diffusion of the interstitial H along the coincidence interface of C54 TiSi2(001) with N-terminated wurtzite AlN(000-1), 4:9 surface cell match, 0.1° rotation, AlN strained by 2.5% and 1.9%, a < b < c setting; RPBE (remark: the same calculation in r2SCAN missed its lab check; an idealized interface; some host atoms leave their sites in the lowest form); E_seg relative to the same defect in bulk TiSi₂ (negative = bound) -0.74 eV